DFT results

Task: estimate the ωB97M-V//ωB97X-D3(BJ) result for gas-phase Cl⁺ formation via e⁻ + IrCl → Ir + Cl⁺ + 2e⁻ (remark: not checked against measurements).
Answer: minimum energy thermochemically required for the reaction at 0 K 16.59 eV

Task: estimate the PBE0-D3(BJ)//ωB97X-D3(BJ) result for the capture of a free electron by vapor-phase NiCl(OH) with dissociation to NiCl⁻ + OH (remark: not checked against measurements; a ground state's spin is unsure).
Answer: minimum energy thermochemically required for the reaction at 0 K 2.30 eV

Task: estimate the PBE0-D3(BJ)//ωB97X-D3(BJ) result for the gas-phase dissociative electron attachment e⁻ + ZrF(NMe2) → Zr(NMe2) + F⁻ (remark: not checked against measurements; a ground state's spin is unsure).
Answer: minimum energy thermochemically required for the reaction at 0 K 3.54 eV

Q: What does ωB97M-V//ωB97X-D3(BJ) give for the gas-phase dissociative ionization e⁻ + CoMe(CO)2 → Co(CO)2⁺ + CH3 + 2 e⁻ (remark: not checked against measurements)?
A: The minimum energy thermochemically required for the reaction at 0 K is 8.61 eV.

Q: What does PBE0-D3(BJ)//ωB97X-D3(BJ) give for the gas-phase dissociative ionization e⁻ + GaMe2(SiH3) → GaMe2 + SiH3⁺ + 2 e⁻ (remark: not checked against measurements)?
A: The minimum energy thermochemically required for the reaction at 0 K is 11.10 eV.

Task: estimate the PBE0-D3(BJ)//ωB97X-D3(BJ) result for the V(CF<sub>3</sub>)Cl<sub>2</sub> + Cl⁺ + 2e⁻ channel in the electron ionization of gas-phase V(CF<sub>3</sub>)Cl<sub>3</sub> (remark: not checked against measurements).
Answer: minimum energy thermochemically required for the reaction at 0 K 16.24 eV

Task: estimate the B2GP-PLYP-D3(BJ)//ωB97X-D3(BJ) result for the process e⁻ + Bi(SH)<sub>2</sub> → Bi(SH) + SH⁻ (dissociative attachment, gas phase) (remark: not checked against measurements).
Answer: minimum energy thermochemically required for the reaction at 0 K -0.20 eV

Q: What does CCSD(T)//ωB97X-D3(BJ) give for the gas-phase electron-impact dissociative ionization e + HCS → CS⁺ + H + 2e (remark: not checked against measurements)?
A: The minimum energy thermochemically required for the reaction at 0 K is 13.44 eV.

Q: What does B2GP-PLYP-D3(BJ)//ωB97X-D3(BJ) give for the FeI(CO) + I⁺ + 2e⁻ channel in the electron ionization of gas-phase FeI<sub>2</sub>(CO) (remark: not checked against measurements; includes a large, rough spin-orbit shift)?
A: The minimum energy thermochemically required for the reaction at 0 K is 12.21 eV.

Task: estimate the ωB97M-V//ωB97X-D3(BJ) result for the dissociative (e,2e) ionization of gas-phase B(NH<sub>2</sub>) to B⁺ and neutral NH<sub>2</sub> (remark: not checked against measurements).
Answer: minimum energy thermochemically required for the reaction at 0 K 13.95 eV

Q: What does CCSD(T)//ωB97X-D3(BJ) give for the dissociative ionization channel e⁻ + Li(O<sub>2</sub>CH) → O<sub>2</sub>CH⁺ + Li + 2e⁻ (gas phase, rearranged cation) (remark: not checked against measurements)?
A: The minimum energy thermochemically required for the reaction at 0 K is 12.88 eV.

Task: estimate the PBE0-D3(BJ)//ωB97X-D3(BJ) result for the gas-phase dissociative electron attachment e⁻ + Pd(allyl)2 → Pd(allyl) + allyl⁻ (remark: not checked against measurements).
Answer: minimum energy thermochemically required for the reaction at 0 K 2.52 eV

Task: estimate the PBE0-D3(BJ)//ωB97X-D3(BJ) result for the gas-phase dissociative ionization e⁻ + Ga(tBu) → Ga⁺ + tBu + 2 e⁻ (remark: not checked against measurements).
Answer: minimum energy thermochemically required for the reaction at 0 K 8.07 eV

Q: What does B2GP-PLYP-D3(BJ)//ωB97X-D3(BJ) give for the gas-phase dissociative ionization e⁻ + CH2ClCH2Cl → CH2Cl⁺ + CH2Cl + 2 e⁻ (parent molecule: 1,2-dichloroethane) (remark: this method's mean absolute error is over its lab check's limit)?
A: The minimum energy thermochemically required for the reaction at 0 K is 12.32 eV.

Q: What does ωB97M-V//ωB97X-D3(BJ) give for the gas-phase dissociative ionization e⁻ + SbEt → Sb⁺ + C2H5 + 2 e⁻ (remark: not checked against measurements; an atom's spin-orbit lowering may be too small)?
A: The minimum energy thermochemically required for the reaction at 0 K is 10.52 eV.

Task: estimate the CCSD(T)//ωB97X-D3(BJ) result for the gas-phase dissociative electron attachment e⁻ + AlH(iPr) → AlH + iPr⁻ (remark: not checked against measurements).
Answer: minimum energy thermochemically required for the reaction at 0 K 1.72 eV